Calculated properties

| formula | space group | case | method | remark | result |
|---|---|---|---|---|---|
| rutile TiO2 | No. 136 | Hg at the Ti position (Hg_Ti), total magnetic moment 0 μB for q = 0 and 1 μB for q = -1, metastable configuration at q = -1 | HSE06 | one charge is never the lowest (negative U); the carrier moves to other atoms on the way, and a lower barrier may exist; depends on the cell's size; from an extrapolated curve; such barriers missed their lab check, and real ones can be far lower | Eb (Marcus), electron capture, q = 0 0.08 eV |
| CuAu-I ordered In0.5Ga0.5As | No. 115 | Pt interstitial migration, an ordered alloy, path: the lowest for long-range travel, charge 0 | r²SCAN | a rival form or path lies close; not checked against measurements | energy barrier to migration with the cell volume changed hydrostatically by -1.5% 0.673 eV; energy barrier to migration with the cell volume changed hydrostatically by +1.5% 0.683 eV; activation energy for migration in the most favorable orientation, uniaxially stressed to +1% strain along [100] in tetragonal-cell indexing 0.647 eV |
| V_O–2F complex near the a-SiO2/β-Ga2O3(-201) interface | - | 1.0 Å inside β-phase Ga2O3 from interface #1 | HSE06 | one site in one model; not checked against measurements | passivation reaction energy (negative if exothermic) exchanging atoms with F2 molecules (Fermi level at mid-gap of β-Ga2O3) -6.13 eV; passivation reaction energy (negative if exothermic) from 2 HF, releasing H2 (Fermi level at mid-gap of β-Ga2O3) -0.32 eV |
| pristine (010) facet of β-phase Ga2O3 | - | etch step Cl2(g) → Cl (on 1 O) + Cl (on 2 Ga), with the surface's O-Ga formed (Cl2 breaking its Cl-Cl bond), simulation cell of 1.37 nm² | r2SCAN+rVV10 | the surface is metastable, as it has a lower form; so low a frequency is only rough | lower-bound value of the transition structure's imaginary frequency 57 1/cm |